| Formula | Symmetry | System | Theory | Remark | Result |
|---|---|---|---|---|---|
| wurtzite AlN | - | silicon on the nitrogen site, charge -1, atom: Al with 3 N at 1.89 to 1.90 Å and 1 Si at 2.19 Å, 2.2 Å from the defect | PBEsol ΔSCF on r2SCAN geometries | such values missed their lab check, which had only other elements | binding-energy shift of the Al 2p photoemission peak from its position in the defect-free material -1.44 eV |
| monoclinic HfO2(001) between Ti3AlC(001) electrodes | - | Al atom (bonded to 8 Ti at 2.66 to 2.78 Å and 1 La at 3.31 Å; bonded to the added La; 0.4 Å into the electrode from the electrode's outer plane) at La on Hf's site (2.8 Å into the monoclinic HfO2(001) from the electrode's outer plane) in a stack | r2SCAN ΔSCF | atoms' shifts narrowly missed their lab check; one small model of the interface; the stack's own moments are left out; the frozen core made Al's shifts 12% off in test molecules | ΔBE of Al 2p (reference: mean line inside the electrode, defect absent) -0.66 eV |
| alpha-Al$_2$O$_3$ | R$\bar{3}$c | vacancy-fluorine pair (Vac$_{O}$–F$_{O}$), charge +1, atom: Al with 4 O at 1.85 to 2.04 Å and 1 F at 1.99 Å, 1.7 Å from the defect | HSE06 ΔSCF on r2SCAN geometries | such values missed their lab check, which had only other elements | binding-energy shift of the Al 2p photoemission peak from its position in the defect-free material 0.17 eV |
| amorphous Al2O3 between Pt(111) electrodes | - | Al atom (bonded to 3 O at 1.74 to 1.78 Å and 1 Pt at 2.45 Å; 2.1 Å into the amorphous Al2O3 from the electrode's outer plane) in a stack | LAK ΔSCF on r2SCAN geometries | atoms' shifts narrowly missed their lab check; one small model of the interface; the shift's zero is unsure by a few tenths of an eV; the frozen core made Al's shifts 12% off in test molecules | ΔBE(Al 2p) vs. the mean in amorphous Al$_2$O$_3$ at 3–5.5 Å from the metal -1.11 eV |
| (0001) GaN capped with Al$_2$O$_3$ | - | Al atom (bonded to 3 O at 1.74 to 1.85 Å and 1 Al at 2.65 Å; 1.6 Å from the defect's centre; 4.6 Å into the amorphous Al2O3 from the interface at the Ga face (0001) of GaN) at an O vacancy (charge 0; 4.8 Å into the amorphous Al2O3 from the interface at the Ga face (0001) of GaN) in a stack | HSE06 ΔSCF | atoms' shifts narrowly missed their lab check; one small model of the interface; the glass has partly ordered; the frozen core made Al's shifts 12% off in test molecules | ΔE$_B$(Al 2p) referenced to the average line position inside the a-Al$_2$O$_3$ layer without the defect -0.98 eV |
| Al2O3 on Al0.25Ga0.75N(0001) | - | Al atom (bonded to 3 N at 1.88 to 1.91 Å; 1.9 Å from the defect's centre; 6.0 Å into the Al0.25Ga0.75N from the interface at the Ga face (0001) of Al0.25Ga0.75N) at an N vacancy (charge 0; spin moment 1 μB; 6.1 Å into the Al0.25Ga0.75N from the interface at the N face (000-1) of Al0.25Ga0.75N) in a stack | HSE06 ΔSCF | atoms' shifts narrowly missed their lab check; one small model of the interface; the glass has partly ordered; the mean of any spin-split line; includes a move of the unpaired electrons, which photoemission may not show; the frozen core made Al's shifts 12% off in test molecules | Al 2p core-level shift (CLS) referenced to the same atom in the defect-free cell 0.18 eV |
| a-Al$_2$O$_3$-coated a-InGaZn$_4$O$_7$ | - | Al atom (bonded to 5 O at 1.77 to 1.96 Å; 1.8 Å into the amorphous Al2O3 from the interface) in a stack | PBEsol ΔSCF on HSE06 geometries | atoms' shifts narrowly missed their lab check; one small model of the interface; the frozen core made Al's shifts 12% off in test molecules | Al 2p CLS vs. mean BE inside a-Al$_2$O$_3$ -0.06 eV; initial-state Al 2p CLS (vs. a-Al$_2$O$_3$ interior average) 0.13 eV; electronic relaxation contribution to the Al 2p BE shift from the average over interior aluminum atoms of the amorphous Al$_2$O$_3$ -0.19 eV |
| a-Al$_2$O$_3$-coated a-InGaZnO$_4$ | - | Al atom (bonded to 3 O at 1.76 to 1.78 Å and 1 N at 1.82 Å; bonded to the added N; 0.5 Å into the amorphous Al2O3 from the interface) at an O vacancy with added NH (charge 0; 1.2 Å into the amorphous InGaZnO4 from the interface) in a stack | PBEsol ΔSCF on HSE06 geometries | atoms' shifts narrowly missed their lab check; one small model of the interface; the frozen core made Al's shifts 12% off in test molecules | ΔE$_B$(Al 2p) referenced to the average line position inside the a-Al$_2$O$_3$ layer without the defect -0.40 eV; aluminum 2p chemical shift excluding final-state screening, referred to the average photoemission line inside the amorphous Al$_2$O$_3$ film without the defect -0.21 eV; total minus initial-state Al 2p BE shift, both measured from the mean line inside the amorphous Al$_2$O$_3$ with the defect absent -0.19 eV |
| amorphous Al$_2$O$_3$ film with TiN(001) top and bottom electrodes and 5.2 × 10¹⁴ cm⁻² of extra oxygen | - | Al atom (bonded to 1 H at 1.68 Å and 3 O at 1.74 to 1.80 Å; bonded to the added H; 2.8 Å into the amorphous Al2O3 from the electrode's outer plane) at H on O's site (1.8 Å into the amorphous Al2O3 from the electrode's outer plane) in a stack | r2SCAN ΔSCF | atoms' shifts narrowly missed their lab check; one small model of the interface; the stack has a lower, rebuilt form; the frozen core made Al's shifts 12% off in test molecules | Al 2p core-level shift (CLS) referenced to the same atom in the defect-free cell 0.08 eV |
| wurtzite GaN | - | fluorine-aluminum pair (F$_{i}$–Al$_{Ga}$), charge -1, atom: Al with 1 F at 1.81 Å and 4 N at 1.95 to 1.97 Å, part of the defect | PBEsol ΔSCF on r2SCAN geometries | such values missed their lab check, which had only other elements | Al 2p XPS chemical shift vs. Al on the Ga site (q = 0) -0.29 eV |
| a-Al$_2$O$_3$-coated a-In$_3$GaZn$_2$O$_8$ | - | Al atom (bonded to 4 O at 1.72 to 1.83 Å; 1.9 Å from the defect's centre; 1.8 Å into the amorphous Al2O3 from the interface) at an O vacancy (charge +2; 0.1 Å into the amorphous In3GaZn2O8 from the interface) in a stack | PBEsol ΔSCF on HSE06 geometries | atoms' shifts narrowly missed their lab check; one small model of the interface; includes a wider rearrangement of the stack; atoms move off their sites; the frozen core made Al's shifts 12% off in test molecules | Al 2p core-level shift (CLS) referenced to the same atom in the defect-free cell 0.89 eV; initial-state term of ΔE$_B$(Al 2p) relative to the same atom in the defect-free model 0.84 eV; final-state (screening) contribution to the Al 2p binding energy shift relative to the same atom in the defect-free structure 0.05 eV |
| amorphous ZrO2 on amorphous Al2O3 | - | Al atom (bonded to 5 O at 1.76 to 1.90 Å; 4.4 Å from the defect's centre; 0.3 Å into the amorphous Al2O3 from the interface) at interstitial H (charge +1; 1.6 Å into the amorphous Al2O3 from the interface) in a stack | HSE06 ΔSCF | atoms' shifts narrowly missed their lab check; one small model of the interface; the frozen core made Al's shifts 12% off in test molecules | ΔE$_B$(Al 2p) referenced to the average line position inside the a-Al$_2$O$_3$ layer without the defect -0.48 eV |